Simulation summary

## acidic Ge–N hydrolysis of GeF3-NH2 (oxidized Ge nitride surface cluster) with H3O⁺(aq), with 3 extra explicit water molecules and 1 M etchant, via an associative route
ωB97M-V/SMD//B3LYP-D4 results
remark: this method missed its lab check
Gibbs energy of the fourth transition state relative to the separated reactants (Ge-N breaks and 2 H transfers, 25 °C): 34.0 kJ/mol
Gibbs energy of the product complex relative to the separated reactants (25 °C): -65.7 kJ/mol

## aqueous reaction of HF with B(OH)2-OSi(OH)3 (a model cluster for borosilicate glass) that breaks the B–O bond, +1 explicit H2O, [etchant] = 1 M, associative route
r2SCAN-D4/SMD//B3LYP-D4 results
remark: this method missed its lab check; in ωB97M-V/SMD it lies below a neighboring minimum, so is no barrier from that side
Gibbs energy of the fourth transition state relative to the separated reactants (B-O breaks, 25 °C): 35.1 kJ/mol